- gas-phase reaction V(NEtMe)4 → V(NHMe)(NEtMe)3 + C2H4: r2SCAN-D4//PBE0-D3(BJ) (remark: not checked against measurements) reaction enthalpy at 298 K 90.7 kJ/mol
- the gas-phase ligand exchange Ni(CH2CHCH2)Cp + AlCl3 → NiCpCl + Al(CH2CHCH2)Cl2: PBE0-D3(BJ)//ωB97X-D3(BJ) (remark: not checked against measurements) enthalpy of reaction at 298 K 54.9 kJ/mol
- the gas-phase oxidative addition Ir(acac)(CO)2 + HCl → IrH(acac)Cl(CO)2, acac: acetylacetonate: PW6B95-D3(BJ)//ωB97X-D3(BJ) (remark: the same calculation in ωB97M-V missed its lab check on transition metals' reaction enthalpies) enthalpy of reaction at 298 K -30.5 kJ/mol
- gas-phase reaction cyclo[C(CH(CH3)2)CH2CH2C(CH3)CHCH] → cyclo[C(CH(CH3)2)CHCH2C(CH3)CHCH] + H: rev-vdW-DF2//PBE0-D3(BJ) (remark: not checked against measurements) reaction enthalpy at 298 K 304.9 kJ/mol